Computed values

formula  functional  ideal work of separation [J/m2]  shortest interfacial contact distance [Å]  potential step due to the interface dipole [eV]
R-3m KNdS2(0001) on R-3 SbI3(0001)  r²SCAN+rVV10  0.206  3.61  -1.30